compound, space group, functional, shortest Ti–S bond length [Å], shortest Ti–Te bond length [Å]
TiTeS, "P3m1, no. 156", r2SCAN+rVV10, 2.40, 2.79